Computed values

Task: estimate the r2SCAN+rVV10 result for the etch reaction SrF2(s) + iPrOH(g) → SrF(OiPr)(g) + HF(g) of SrF₂ (bulk) (Fm-3m).
Answer: energy of the overall reaction per atom removed 5.34 eV

Q: What does r2SCAN+rVV10 give for the band of the Si-B stretch of BH2 bonded to Si (one mode per cell) at the reacting site after the step BH3(g) → BH2* + H* (at two neighbouring top atoms (bare Si and bare Si)) on otherwise hydrogen-terminated Si(111) surface (1.2 nm² surface cell) (remark: the product may have lower forms)?
A: The vibrational frequency in the harmonic approximation is 657 cm^-1 and the ω_harm (D in place of H) is 613 cm^-1.

Task: estimate the optB88-vdW on rev-vdW-DF2 geometries result for an ordered monolayer of the carboxylic acid C11H5F17O2 (R-COOH → RCOO* + ½ H2, R = 1H,1H,2H,2H-perfluorodecyl) on bare WC(0001), ending in W (grafting density 2.28 molecules/nm², 1 per simulation cell) (remark: this kind of calculation missed its lab check; such changes were mostly too negative; noisy by about 0.05 eV; a carboxylate has bent over, and binds through its carbon too).
Answer: Φ_coated − Φ_uncoated -0.24 eV

Q: What does RPBE//rev-vdW-DF2 give for the surface reaction CH₃OH_ads → CH₃O_ads + H_ads on Ru(0001) with 11.8 × 10¹⁴ cm⁻² of preadsorbed O (supercell area of 1.02 nm²) (remark: not checked against measurements)?
A: The reaction energy E_rxn, non-interacting separate adsorbates is 0.64 eV.

Task: estimate the r2SCAN result for Pd migration by the interstitial mechanism in rutile GeO2 (P42/mnm) (path: the lowest for long-range travel along one line, charge 0) (remark: a rival form or path lies close; not checked against measurements).
Answer: ΔVm (> 0 if the migration barrier rises under compression) 1.4 Å³, biaxial strain sensitivity of the activation energy for migration, (001) plane, tension positive -120 meV/%, lowest (signed) strain coefficient of the migration energy among orientations, under uniaxial tension along [100] -46 meV/% and (∂Em/∂ε)_max over orientations, uniaxial stress along [100], tension positive -18 meV/%

Task: estimate the DD-r2SCAN + one-dimensional multiphonon theory with HSE06 coupling result for Sn on Ga's site next to a vacancy of Zn in InGaZnO4 (P2/m) (with its cations ordered, net spin 1 μB at charge +2 and 0 μB at charge +1) (remark: one charge is never the lowest (negative U); from an extrapolated curve; such values missed their lab check badly, and real capture can be far faster).
Answer: direct NMP hole capture cross section, 300 K, charge state +1 1.3e-18 cm²

Q: What does r2SCAN+rVV10//rev-vdW-DF2 give for cyclo[C(O)CCCHCHCH] adsorbed on Ir(100) (remark: the same calculation in rev-vdW-DF2 missed its lab check)?
A: The energy of formation from H₂O(g), CH₄(g) and H₂(g) is 6.94 eV.

Task: estimate the r2SCAN result for Ru substituting for Zr at the cation-centred (111) coherent twin boundary in cubic N1 Zr1 (Fm-3m) (remark: not checked against measurements; the reference site may not be converged; a lower structure may be missing).
Answer: segregation energy at the site closest to the fault plane (negative = bound) -0.329 eV and Δγ per 1% of sites (dilute random solution estimate) 5.1 mJ/m²

Task: estimate the r2SCAN+rVV10 result for a Ta atom (in C6H18N3Ta; bonded to 3 N, and to O of the surface) of the adsorbed product of the step O-Ta(NMe2)4* + H → O-Ta(NMe2)3* + HNMe2 (earlier: Ta(NMe2)5 binds at O-H and loses NMe2 as HNMe2) on α-cristobalite SiO₂(101) surface with 4.9 single silanol groups per nm² (surface coverage 0.61 nm⁻²) (remark: the product may have lower forms).
Answer: shortest Ta–N bond length 1.97 Å, largest bond length d(Ta–N) 2.04 Å, bond length between adsorbate Ta and surface O 1.93 Å and height h above the top non-H atom of the adsorbate-free slab 1.8 Å

Task: estimate the r2SCAN result for the La-N pair (La_Zr–N_O) in monoclinic ZrO₂ (charge 0, on the O site with 4 Zr at 2.15 to 2.27 Å, atom: Zr with 6 O at 2.02 to 2.35 Å and 1 N at 2.11 Å, 2.1 Å from the defect).
Answer: QTAIM atomic charge of Zr in the ground state 2.59 e and Zr Bader charge variation ΔQ with respect to the perfect lattice -0.07 e

Task: estimate the r2SCAN+rVV10//rev-vdW-DF2 result for the reaction Si2H6* → 2 SiH3* on Si-terminated C54-TiSi2(111) precovered with 5.9 I per nm² (1.36 nm² cell) (remark: the same calculation in rev-vdW-DF2 missed its lab check on clean surfaces' barriers; the surface itself rearranges; the layer has a lower arrangement that the search missed; the saddle has no imaginary mode on a rigid slab; the layer rearranges into a higher form than its reference, and a lower one may exist).
Answer: reverse activation energy relative to the separately adsorbed products 1.72 eV

Task: estimate the HSE06 ΔSCF on r2SCAN+rVV10 geometries result for an O atom (in OH; bonded to H, and to In of the surface) of the adsorbed product of the step H2O → OH* + H* (H2O dissociates at a bond to H) on bare InP(110) (coverage 0.68 per nm²) (remark: its lab check passed, but had no case like this; the product may have lower forms).
Answer: O 1s BE (vs. E_vac of the adsorbate-free surface, one-point calibration to experiment) 534.51 eV

Task: estimate the LAK on r2SCAN geometries result for an O atom (bonded to 3 Ga; 2.68 Å from the defect) at an O vacancy with one H 6.8 Å away (charge +1; as H on metal; the missing O was bonded to 2 In, 1 Ga and 1 Zn; the metals nearest to the vacant site are Zn at 1.9 Å, In at 1.9 Å, Ga at 2.3 Å, In at 2.5 Å and In at 3.4 Å) in amorphous In-Ga-Zn oxide (In:Ga:Zn = 3:2:1) (remark: such values missed their lab check; a learned potential made the glass; includes a lasting rearrangement of the glass).
Answer: ¹⁷O quadrupolar coupling constant C_Q 5.26 MHz

Q: What does r2SCAN+rVV10 give for the reaction H(g) + NH2* → NH* + H2(g) (abstraction by a radical) at a surface C atom at a step's edge on stepped (0001) surface of 4H-SiC (bilayer step height), all other surface sites capped by H (neighbouring C site occupied by H, cell area 2.62 nm²)?
A: The transition-state interatomic distance of the H–H bond made in the reaction is 1.01 Å, the transition-state interatomic distance of the N–H bond broken in the reaction is 1.20 Å and the lower-bound estimate of the transition structure's imaginary frequency is 1341 cm^-1.

Q: What does transition-state theory on HSE06-D3(BJ)//r2SCAN+rVV10 give for the ligand transfer F* + CH3COOH → CH3COO* + HF, which hands CH3COO to a top Hf atom (originally bonded to 6 F) on HfF₄ surface with (100) orientation (1.52 nm² supercell) (remark: r2SCAN+rVV10 missed its lab check on barriers; the products lie above the transition state)?
A: The log10 k (k in s⁻¹) at 150 °C, starting from the adsorbed state is -1.0, the log10 k (k in s⁻¹) at 250 °C, starting from the adsorbed state is 1.6 and the log10 k (k in s⁻¹) at 350 °C, starting from the adsorbed state is 3.3.

Task: estimate the harmonic transition-state theory on r2SCAN+rVV10//rev-vdW-DF2 result for the reaction Rh(acac)(cod)* + O* → Rh(cod)* + CH3C(O)2CHC(CH3)O* on Rh(100) (acac: acetylacetonate, cod: 1,5-cyclooctadiene) (remark: the same calculation in rev-vdW-DF2 missed its lab check on barriers; only an estimate, as no saddle converged).
Answer: log10 k_fwd (s⁻¹ per site, unit coverages) at 200 °C 1.8, log10 k_fwd (s⁻¹ per site, unit coverages) at 300 °C 3.6, log10 k_fwd (s⁻¹ per site, unit coverages) at 400 °C 4.9 and log10 of the site-normalized backward rate constant in s⁻¹ at unit coverages, 300 °C 7.9

Q: What does r2SCAN give for the Al-H pair (Al_Ge–Hᵢ) in Ge (at the measured lattice, charge 0, Cs symmetry, local vibrational mode: the 3rd highest of 5) (remark: the cell may be too small)?
A: The mode kinetic energy fraction on the defect Al is 0.75, the fraction of the mode's kinetic energy on a Ge atom 2.41 Å from the defect's Al atom (larger fraction of 2 such atoms) is 0.11, the kinetic energy fraction of the mode localized on the smaller contributor of the 2 Ge neighbors at 2.41 Å from the defect Al is 0.11, the mode kinetic energy fraction on the defect H is 0.02 and the vibration angle of the defect's Al atom from a ⟨110⟩ direction is 1 °.

Q: What does HSE06-D3(BJ) give for the band of the bend of OH bonded to two Hf (the 3rd highest in wavenumber of 3 such; 4 modes per cell) on hydroxylated monoclinic HfO₂(001) slab carrying 7.6 bridging OH groups per square nanometer (1.1 nm² surface cell) (remark: not checked against measurements; less sure, as it couples to atoms that were held)?
A: The infrared band strength per cell for out-of-plane polarisation is 110 km/mol.

Q: What does optB88-vdW//rev-vdW-DF2 give for the reaction (CH3)2NNH2* → N(CH3)2* + NH2* on Mo(110) precovered with 4.5 N(CH3)2 per nm² (supercell area of 1.12 nm²) (remark: the same calculation in rev-vdW-DF2 missed its lab check on clean surfaces' barriers; the layer rearranges into a higher form than its reference, and a lower one may exist; any barrier to entering the layer is left out; only an estimate, as no saddle converged)?
A: The transition-state energy relative to the gas-phase reactant is -0.09 eV.

Task: estimate the r2SCAN result for a threefold-coordinated Si defect (bonded to three Si) to which Cl is added, near the interface of HfSiO₄ on (001)-oriented Si (0.6 Å into the silicon from its lower (001) interface with HfSiO₄ (interface 2)) (remark: one site in one model; the site was built around H, so may be tight; a lower structure may be missing; not checked against measurements).
Answer: energy of passivation with Cl₂ molecules as the source or sink of atoms (EF midway between the Si VBM and CBM, negative if exothermic) -2.66 eV and energy change on passivation by HCl, giving off 1/2 H₂, with the Fermi level at the centre of the silicon band gap (negative if energy is released) -1.69 eV

Task: estimate the r2SCAN result for fluorine trapped by the vanadium vacancy in cubic C1 V1 (Fm-3m) (F adjacent to 5 V and 10 C, with off-site displacement of host C) (remark: not checked against measurements; run without spin, though r2SCAN would give the crystal moments; the lone vacancy reconstructs, with host C displaced off the lattice sites).
Answer: binding energy of interstitial fluorine to the vacancy excluding ZPE (positive for attraction) 3.47 eV and vacancy trapping energy of interstitial fluorine with zero-point correction (positive when trapping is favorable) 3.47 eV

Task: estimate the HSE06 on r2SCAN+rVV10 geometries result for rock salt-type GaN:Be,Sn (8.33% Be, 8.33% Sn, relative to all cations) (cell and ions relaxed to zero stress, single Ga₄₀Be₄Sn₄N₄₈ SQS cell) (remark: not checked against measurements).
Answer: VBM position with the wurtzite VBM as zero, anion-aligned -0.08 eV and CBM relative to wurtzite CBM (aligned at the anions) -0.48 eV

Q: What does HSE06 give for Dy-site Ni in cubic Dy₂O₃ (8a site, CN = 6 (O), d_avg = 2.28 Å)?
A: The Ni–O nearest-neighbour bond length for charge +1 is 1.96 Å, the distance of the Ni atom from the lattice site, charge +1 is 0.00 Å, the Ni–O nearest-neighbour bond length for charge 0 is 1.98 Å, the distance of the Ni atom from the lattice site, charge 0 is 0.01 Å, the Ni–O nearest-neighbour bond length for charge -1 is 2.18 Å and the distance of the Ni atom from the lattice site, charge -1 is 0.02 Å.

Task: estimate the DD-PBE0 on HSE06 geometries result for Hg on Si's site in β-Si3N4 (P63/m) (charge 0, spin 1, about Cs symmetry, nucleus: N with 2 Si at 1.65 to 1.67 Å and 1 Hg at 2.04 Å, 3.45 Å from the atom with the most spin, mean of 2 alike).
Answer: ¹⁴N isotropic hyperfine coupling constant 2.05 MHz, nitrogen-14 anisotropic hyperfine parameter (A∥ − a)/2 2.18 MHz, ¹⁴N quadrupole coupling constant e²qQ/h -2.20 MHz and spin density integrated over the atom's Voronoi cell 0.081 electrons